DFT results

At the r²SCAN+rVV10 level, CsKTl₂Br₄ (P2/m) shows a splitting of the top two valence bands of 0.52 eV.
At the DFT (r2SCAN) level, Li₆Nd(BO₃)₃ (P2₁/c) shows a splitting of the top two valence bands of 0.01 eV.
At the r²SCAN+rVV10 level, (H₃O)BF₄ (P-1) shows a splitting of the top two valence bands of 0.01 eV.
At the r²SCAN+rVV10 level, CsPBr₃ (P-1) shows a splitting of the top two valence bands of 0.32 eV.
At the r²SCAN+rVV10 level, Rb₂PbSnCl₆ (P2₁/c) shows a splitting of the top two valence bands of 0.60 eV.
At the DFT (r2SCAN) level, Nd₂Cu₂O₂SeS (P4mm) shows a splitting of the top two valence bands of 0.00 eV.
According to r²SCAN+rVV10, Li₂TeCl₆ (P-31m) has a splitting of the top two valence bands of 1.09 eV.
According to r²SCAN+rVV10, (C₆H₁₀N₂)Br₂ (P-1) has a splitting of the top two valence bands of 0.05 eV.
According to r²SCAN+U, holmium orthocobaltite (Pnma) has a splitting of the top two valence bands of 0.00 eV.
According to DFT (r2SCAN), AgB₃O₅ (Pna2₁) has a splitting of the top two valence bands of 0.00 eV.
At the DFT (r2SCAN) level, Ta2Ir2SnGe (Pm) shows a splitting of the top two valence bands of 0.01 eV.
At the r²SCAN+rVV10 level, C8H8Br2O2 (P21/c) shows a splitting of the top two valence bands of 0.00 eV.
According to DFT (r2SCAN), KMg(NH)(NH2) (Pnma) has a splitting of the top two valence bands of 0.00 eV.
According to DFT (r2SCAN), BaCa₃(CO₃)₄ (R32) has a splitting of the top two valence bands of 0.24 eV.
At the r²SCAN+rVV10 level, C₆H₆FN (Pca2₁) shows a splitting of the top two valence bands of 0.00 eV.
At the DFT (r2SCAN) level, Li2TlRhF6 (C2/c) shows a splitting of the top two valence bands of 0.00 eV.